Calculated properties

Calculations on CaMnCr<sub>4</sub>Se<sub>8</sub> [#216] with WC yield a magnetization M of 1.21 μ_B/atom.
With TASK, we obtain for AuMnS<sub>2</sub> [#166] (in the AuCoS<sub>2</sub> lattice) a magnetization M of 0.98 μ_B/atom.
With r2SCAN, we obtain for TiV<sub>2</sub>CN<sub>2</sub> [#156] a magnetization M of 0.26 μ_B/atom.
Calculations on D019 WCo<sub>3</sub> [#194] (-3% strain along [0001], no Poisson relaxation) with LDA+SOC yield a magnetization M of 0.04 μ_B/atom.